With r2SCAN+D3(BJ), we obtain for orthorhombic N3TaZr2 [Immm, no. 71] a formation energy per atom of -1.70 eV per atom. With HSE06 hybrid DFT, we obtain for orthorhombic Ni2OSe [Fmmm, no. 69] a cell volume per atom of 13.9 A^3/atom.